Computed values

Al(CH3)2Cl(ads) → Al(CH3)Cl(ads) + CH3(ads) on Al3Sc(111) (Al/Sc termination, Al precoverage 16.4 nm⁻²), 1.16 nm² cell
functional: RPBE//rev-vdW-DF2
remark: the surface itself rearranges; an adsorbed state may be short-lived; the saddle has no imaginary mode on a rigid slab
intrinsic activation energy of the surface step, from the adsorbed reactant: 0.47 eV

the reaction OH* → H* + O* on Si/Ti-terminated C54-TiSi2(131) (axes a < b < c)
functional: optB88-vdW//rev-vdW-DF2
remark: the same calculation in rev-vdW-DF2 missed its lab check; the surface itself rearranges
intrinsic activation energy of the surface step, from the adsorbed reactant: 0.82 eV

reaction Co(iPr-amd)2* → Co(iPr-amd)* + iPr-amd* on Si-terminated CoSi2(111) precovered with 2.0 N(CH3)2 per nm², 1.49 nm² cell, iPr-amd: N,N'-diisopropylacetamidinate
functional: rev-vdW-DF2
remark: this method missed its lab check on clean surfaces' barriers; a lower path may have been missed; only an estimate, as no saddle converged
intrinsic activation energy of the surface step, from the adsorbed reactant: 0.64 eV
energy of the activated complex relative to the reactant in the gas phase: -0.73 eV

loss of one H atom from adsorbed BH2 to the Rh(100) surface, leaving BH* and H*
functional: optB88-vdW//rev-vdW-DF2
remark: the same calculation in rev-vdW-DF2 missed its lab check
intrinsic activation energy of the surface step, from the adsorbed reactant: 0.09 eV

the reaction Ni(CH2CHCH2)(Cp)* → Ni(cyclo[CCHCHCHCH])(CH2CHCH2)* + H* on Al/Ni-terminated NiAl(110) precovered with 4.3 C2H5 per nm², 0.94 nm² cell
functional: r²SCAN+rVV10//rev-vdW-DF2
remark: the same calculation in rev-vdW-DF2 missed its lab check on clean surfaces' barriers; the layer rearranges into a higher form than its reference, and a lower one may exist
intrinsic activation energy of the surface step, from the adsorbed reactant: 0.89 eV
energy of the activated complex relative to the reactant in the gas phase: 0.23 eV
ΔETS relative to the clean surface (gas-phase reference for both): 0.21 eV

decomposition of chemisorbed or physisorbed CHNH2 to surface-bound CHNH and H on Al/Ru-terminated RuAl(110)
functional: r²SCAN+rVV10//rev-vdW-DF2
remark: the same calculation in rev-vdW-DF2 missed its lab check; the slab's lower magnetic state isn't used
intrinsic activation energy of the surface step, from the adsorbed reactant: 0.96 eV

surface reaction MoCl4_ads → MoCl3_ads + Cl_ads on Mo(110) with 7.1 × 10¹⁴ cm⁻² of preadsorbed NH, 1.12 nm² cell
functional: RPBE//rev-vdW-DF2
remark: the layer rearranges into a higher form than its reference, and a lower one may exist; it may split as it lands; the layer has a lower arrangement that the search missed; the search may have missed a lower arrangement of the layer
intrinsic activation energy of the surface step, from the adsorbed reactant: 0.29 eV

reaction AlH3(N(CH3)3)* → AlH2(N(CH3)3)* + H* on Al/Co-terminated CoAl(110) precovered with 3.3 CH2CHCH2 per nm², 0.91 nm² cell
functional: RPBE//rev-vdW-DF2
intrinsic activation energy of the surface step, from the adsorbed reactant: 0.27 eV
energy of the activated complex relative to the reactant in the gas phase: -1.05 eV
ΔETS relative to the clean surface (gas-phase reference for both): 1.39 eV

reaction SiI2N(C(CH3)(NCH3))(CH3)* ⟶ SiIN(C(CH3)(NCH3))(CH3)* + I* on a NiSi(010) slab terminated by Ni and Si (cell axes ordered b < a < c)
functional: optB88-vdW//rev-vdW-DF2
remark: the same calculation in rev-vdW-DF2 missed its lab check
intrinsic activation energy of the surface step, from the adsorbed reactant: 0.02 eV

reaction AlCpCl* → Al(Cp)* + Cl* on Al/Cu-terminated η2-CuAl(001) (axes b < c < a)
functional: r²SCAN+rVV10//rev-vdW-DF2
remark: the same calculation in rev-vdW-DF2 missed its lab check
intrinsic activation energy of the surface step, from the adsorbed reactant: 0.36 eV

reaction Hf(MeCp)2* → Hf(MeCp)* + (MeCp)* on Hf/N-terminated HfN(100)
functional: rev-vdW-DF2
remark: this method missed its lab check; only an estimate, as no saddle converged
intrinsic activation energy of the surface step, from the adsorbed reactant: 0.75 eV

bond scission in CCC* to give C2* and a carbon adatom on Ru(10-15) with a pre-existing oxygen adlayer of 14.8 atoms per nm², 1.35 nm² cell
functional: rev-vdW-DF2
remark: this method missed its lab check on clean surfaces' barriers; the surface itself rearranges; the layer rearranges into a higher form than its reference, and a lower one may exist; the search may have missed a lower arrangement of the layer; only an estimate, as no saddle converged
intrinsic activation energy of the surface step, from the adsorbed reactant: 0.58 eV
activation energy of the reverse reaction from the separately adsorbed products: 1.13 eV
ΔETS relative to the clean surface (gas-phase reference for both): 3.32 eV

the reaction SiH3CH3* → SiH2CH3* + H* on Si-terminated tetragonal WSi2(112) precovered with 16.9 F per nm², 1.24 nm² cell
functional: optB88-vdW//rev-vdW-DF2
remark: the same calculation in rev-vdW-DF2 missed its lab check on clean surfaces' barriers; the surface itself rearranges; the layer rearranges into a lower form than its reference; the layer has a lower arrangement that the search missed; counts from the reactant's rearranged layer; the top may be too high, as its layer is in a higher form than the reactant's; may include a further rebuilding of the surface
intrinsic activation energy of the surface step, from the adsorbed reactant: 1.85 eV

the reaction CH3CH2OH* → CH3CH2O* + H* on Ir(111) precovered with 7.8 CO per nm², 1.03 nm² cell
functional: r²SCAN+rVV10//rev-vdW-DF2
remark: the same calculation in rev-vdW-DF2 missed its lab check on clean surfaces' barriers; the layer rearranges into a higher form than its reference, and a lower one may exist
intrinsic activation energy of the surface step, from the adsorbed reactant: 0.80 eV
activation energy of the reverse reaction from the separately adsorbed products: 0.64 eV
ΔETS relative to the clean surface (gas-phase reference for both): 0.22 eV

SiF3CH3* → CH3* + SiF3* on Pt(111)
functional: RPBE//rev-vdW-DF2
remark: the reactant is unbound in this method, so this means little
intrinsic activation energy of the surface step, from the adsorbed reactant: 1.72 eV

reaction Si3H8* → SiH3SiHSiH3* + H* on Si-terminated IrSi(011) (axes b < a < c) precovered with 2.5 CH2CHCH2 per nm², 1.57 nm² cell
functional: r²SCAN+rVV10//rev-vdW-DF2
remark: the same calculation in rev-vdW-DF2 missed its lab check on clean surfaces' barriers; it may split as it lands; the layer rearranges into a higher form than its reference, and a lower one may exist
intrinsic activation energy of the surface step, from the adsorbed reactant: 0.81 eV

Ti5Si3(0001), Si/Ti-terminated: cyclo[CH(SiH2)CHCHCHCH]* → cyclo[CH(SiH)CHCHCHCH]* + H*
functional: optB88-vdW//rev-vdW-DF2
remark: the same calculation in rev-vdW-DF2 missed its lab check; the program warned about an electronic state; the barrier may be too low, as DFT didn't follow the whole path
intrinsic activation energy of the surface step, from the adsorbed reactant: 0.69 eV

Ta(CH3)(NH3)Cl2* → Ta(CH3)(NH2)Cl2* + H* on the N-terminated ε-TaN(10-11) surface
functional: RPBE//rev-vdW-DF2
intrinsic activation energy of the surface step, from the adsorbed reactant: 0.98 eV

reaction Zr(C2H4)Cp2Cl* → ZrCp2Cl* + C2H4* on Al-terminated D023-ZrAl3(110)
functional: RPBE//rev-vdW-DF2
remark: a lower path, on which other bonds change too, may exist; the barrier may be far too high, as the path may not begin at the reactant's lowest pose
intrinsic activation energy of the surface step, from the adsorbed reactant: 0.91 eV

reaction HI* → H* + I* on Al/Cu-terminated θ-CuAl2(101)
functional: optB88-vdW//rev-vdW-DF2
remark: the same calculation in rev-vdW-DF2 missed its lab check; the saddle is mainly another motion than the bond's breaking
intrinsic activation energy of the surface step, from the adsorbed reactant: 0.06 eV
energy of the activated complex relative to the reactant in the gas phase: -0.27 eV

Cl–H bond cleavage in HCl* on Si-terminated Mo3Si(110) precovered to 11.8 O per nm², 1.35 nm² cell
functional: optB88-vdW//rev-vdW-DF2
remark: the same calculation in rev-vdW-DF2 missed its lab check on clean surfaces' barriers; the surface itself rearranges; an adsorbed state may be short-lived; the layer has a lower arrangement that the search missed
intrinsic activation energy of the surface step, from the adsorbed reactant: 0.79 eV

the reaction SiH3Cl* → SiH2Cl* + H* on Si-terminated tetragonal MoSi2(112) precovered with 4.0 PF3 per nm², 1.24 nm² cell
functional: optB88-vdW//rev-vdW-DF2
remark: the same calculation in rev-vdW-DF2 missed its lab check on clean surfaces' barriers; an adsorbed state may be short-lived; the layer has a lower arrangement that the search missed; the search may have missed a lower arrangement of the layer
intrinsic activation energy of the surface step, from the adsorbed reactant: 0.51 eV

Si2H6(ads) → SiH3SiH2(ads) + H(ads) on iPr-amd-precovered (1.3 nm⁻²) Co/Si-terminated CoSi(100), 1.56 nm² cell, iPr-amd: N,N'-diisopropylacetamidinate
functional: r²SCAN+rVV10//rev-vdW-DF2
remark: the same calculation in rev-vdW-DF2 missed its lab check on clean surfaces' barriers; it may split as it lands; the slab's lower magnetic state isn't used
intrinsic activation energy of the surface step, from the adsorbed reactant: 0.41 eV

reaction RuCl2(CO)3* → RuCl2(CO)2* + CO* on Ru/Si-terminated CsCl-type RuSi(110) precovered with 10.3 H per nm², 0.97 nm² cell
functional: r²SCAN+rVV10//rev-vdW-DF2
remark: the same calculation in rev-vdW-DF2 missed its lab check on clean surfaces' barriers
intrinsic activation energy of the surface step, from the adsorbed reactant: 0.46 eV
energy of the activated complex relative to the reactant in the gas phase: -2.19 eV
ΔETS relative to the clean surface (gas-phase reference for both): 0.70 eV

the reaction HN(CH3)2* → N(CH3)2* + H* on Al-terminated γ-TiAl(110) precovered with 17.5 Al per nm², 1.37 nm² cell
functional: optB88-vdW//rev-vdW-DF2
remark: the same calculation in rev-vdW-DF2 missed its lab check on clean surfaces' barriers
intrinsic activation energy of the surface step, from the adsorbed reactant: 0.79 eV
activation energy of the reverse reaction from the separately adsorbed products: 1.23 eV
energy of the activated complex relative to the reactant in the gas phase: -0.35 eV
ΔETS relative to the clean surface (gas-phase reference for both): -0.24 eV

the reaction CH2C* → CH2* + C* on Al-terminated Ni2Al3(10-11)
functional: optB88-vdW//rev-vdW-DF2
remark: the same calculation in rev-vdW-DF2 missed its lab check
intrinsic activation energy of the surface step, from the adsorbed reactant: 1.65 eV

reaction AlCpI2* → AlCpI* + I* on Al/Rh-terminated RhAl(110)
functional: optB88-vdW//rev-vdW-DF2
remark: the same calculation in rev-vdW-DF2 missed its lab check; an adsorbate's ring lies on the surface, and has nearly left its metal
intrinsic activation energy of the surface step, from the adsorbed reactant: 0.11 eV

the reaction Ti(N(CH3)2)2Cl2* → Ti(CH3NCH2)(N(CH3)2)Cl2* + H* on Al-terminated Al3Ti(110) precovered with 17.1 Al per nm², 1.4 nm² cell
functional: rev-vdW-DF2
remark: this method missed its lab check on clean surfaces' barriers
intrinsic activation energy of the surface step, from the adsorbed reactant: 1.23 eV
energy of the activated complex relative to the reactant in the gas phase: 0.41 eV